Simulation summary

1. PdAuNiSn2 (space group P3m1, #156): SevenNet-0 (machine-learned potential) lowest optical phonon at the zone centre (negative if imaginary) 33.83 cm⁻¹
2. KHBr2 (space group R-3m, #166): optPBE-vdW lowest optical phonon at the zone centre (negative if imaginary) 55.03 cm⁻¹
3. TaMo3Au2 (space group Amm2): r2SCAN lowest optical phonon at the zone centre (negative if imaginary) 30.46 cm⁻¹
4. cubic NO2: PET-OMat-S+D3(BJ) (machine-learned potential) lowest optical phonon at the zone centre (negative if imaginary) 31.98 cm⁻¹
5. Sn3SiGe4 (space group Cm), at 1 GPa: r2SCAN lowest optical phonon at the zone centre (negative if imaginary) 36.48 cm⁻¹
6. Na2TlInI4 (space group P2/m): MACE-MPA-0 (machine-learned potential) lowest optical phonon at the zone centre (negative if imaginary) 23.96 cm⁻¹
7. KMgPCl6 (space group P312, #149), +3.6% (10-10) biaxial strain, out-of-plane dimension fixed: r2SCAN lowest optical phonon at the zone centre (negative if imaginary) 34.66 cm⁻¹, mean electronic relative permittivity 2.924, long-wavelength refractive index (mean over directions) 1.710
8. Rb2AcLaSe4 (space group P2/m, #10), cell parameters taken from K2AcLaSe4: PBEsol lowest optical phonon at the zone centre (negative if imaginary) 45.49 cm⁻¹, mean electronic relative permittivity 5.357, long-wavelength refractive index (mean over directions) 2.314